DFT results

VTaP<sub>2</sub> (Imm2) / HSE / calculated bandgap energy 0.00 eV
L21 Zr<sub>2</sub>TiAl / LDA (remark: doubtful) / E<sub>f</sub> -0.16 eV atom⁻¹